First-principles data

Ag6F5 (space group C2/m) by r²SCAN => (ρλ)_max (worst transport axis) 76.2 ×10⁻¹⁶ Ω m²
Hf₂PbC (hafnium lead carbide) (space group P6₃/mmc) by HSE06 => calculated band gap E_g 0.00 eV
BrCl₅Cs₂Ir (space group I4mm) by r²SCAN+rVV10 => electron band mass 15.00 m0
Co₂NbSe₃ (space group P2₁/m) by r²SCAN+rVV10 => net magnetization 0.00 Bohr magnetons per atom